DFT results

crystal & symmetry & method & bulk modulus B$_0$ [GPa] \\
\hline
AgAlSnTe$_4$ & I$\bar{4}$ & PET-OMat-S+D3(BJ) (machine-learned potential) & 29 \\
B$_4$P$_2$AsSb & Pmm2 & PET-OMAD-S (machine-learned potential) & 137 \\
AgAl$_4$ & I4/m & PBEsol & 90 \\
PbSn3Te4 & Cmmm & LDA & 49 \\